DFT results

Task: estimate the r2SCAN meta-GGA result for SrInTaO₅(110) (space group No. 15) (terminated by O over SrIn, O and O).
Answer: occupied surface-state energy referenced to the valence band top 0.21 eV and direction-averaged surface stress (tensile positive) 0.2 N/m

Task: estimate the r2SCAN meta-GGA result for the (100) surface of BaSi2O5 (space group Pnma) (ending in Ba over 2 O).
Answer: occupied surface-state energy referenced to the valence band top 0.20 eV and direction-averaged surface stress (tensile positive) -0.1 N/m

Q: What does r2SCAN meta-GGA give for zircon-type ScVO₄(100) (space group No. 141) (terminated by O over ScVO₂)?
A: The occupied surface-state energy referenced to the valence band top is 0.35 eV and the direction-averaged surface stress (tensile positive) is -0.5 N/m.

Task: estimate the r2SCAN meta-GGA result for Bi₃AuO₆(101̄) (space group No. 10) (terminated by half a plane of Bi over 2 O).
Answer: occupied surface-state energy referenced to the valence band top 0.10 eV and direction-averaged surface stress (tensile positive) 0.2 N/m